Computed values

Crystal	Symmetry	Functional	Remark	Result
orthorhombic ordered In0.4Al0.6As0.6P0.4	No. 44	r²SCAN	-	density 4.140 g/cm3; mean nearest-neighbour (NN) spacing 2.471 angstrom; a 4.073 angstrom; lattice parameter b 4.073 angstrom; c-axis lattice parameter 28.89 angstrom; ⟨d⟩ from the P site to its 4 NNs 2.478 angstrom
monoclinic GaAl2In3P6	No. 12	r²SCAN	without LO-TO splitting	maximum zone-center phonon frequency (no LO-TO splitting) 286 cm-1